When a surface Zr atom (bonded to 6 O, and to N of the adsorbate; 1.6 Å below the adsorbate-free surface's top heavy atom) beside intact adsorbed 1,2,4-triazole on hydroxylated monoclinic ZrO2(-111), with 4.5 bridging OH per nm² (coverage 0.75 per nm²) is calculated with r2SCAN ΔSCF on r2SCAN+rVV10 geometries (remark: its lab check passed, but had no case like this; its calibration, in a metal, may not carry over; less sure for a transition metal in a compound), the Zr 3d5/2 BE (vs. E_vac of the adsorbate-free surface, one-point calibration to experiment) is 185.88 eV.